Within r2SCAN, interstitial O in amorphous In-Ga-Zn oxide (In:Ga:Zn = 2:3:1) (charge 0, as a peroxide ion, with O bonded to In at 2.16 Å, In at 2.26 Å, and O bonded to In at 2.16 Å, In at 2.24 Å) (remark: a learned potential made the glass) is found to have a bond length d(O-O) of 1.494 Å, a highest defect-mode frequency in the harmonic, fixed-host approximation of 874 cm-1 and an average partial charge of that oxygen from Bader analysis of -0.72 e.